{"formula": "NbPI", "sg": "P-6m2", "case": "+0.5% biaxial strain in the (0001) plane", "xc": "LDA", "density of electronic states g(E) within roughly 0.2 eV on either side of the Fermi level [states/eV per atom]": 1.004}
{"formula": "NiFe", "sg": "P4mm", "xc": "PBEsol", "remark": "doubtful: it includes the strain energy of another functional's geometry", "formation energy [eV per atom]": 0.0}
{"formula": "CuSbF2Br2", "sg": "No. 99", "case": "lattice fixed to that of CuSbF2Cl2", "xc": "LDA", "calculated bandgap energy [eV]": 0.0}
{"formula": "Hf3Ge3N8", "sg": "No. 44", "xc": "PBE", "lattice parameter a [Å]": 6.002, "lattice parameter b [Å]": 6.273, "c-axis lattice parameter [Å]": 9.093, "mass per unit volume [g/cc]": 8.395, "avg. NN distance rNN [Å]": 1.983}
{"formula": "Sc5NiN6", "sg": "No. 164", "xc": "PET-OMat-S (machine-learned potential)", "cell volume per atom [Å³/atom]": 11}
{"formula": "spinel Ge3N4", "case": "biaxially strained by +2% in the (111) plane", "xc": "HSE06@PBE", "calculated minimum direct band gap [eV]": 2.994}
{"formula": "SnSiGeO6", "sg": "P1", "case": "-1.5% biaxial strain in the (001) plane", "xc": "HSE06@PBE", "calculated bandgap energy [eV]": 4.9}
{"formula": "LiPN2", "sg": "No. 122", "xc": "optB88-vdW", "mh* (harmonic average over directions) [mₑ]": 1.272}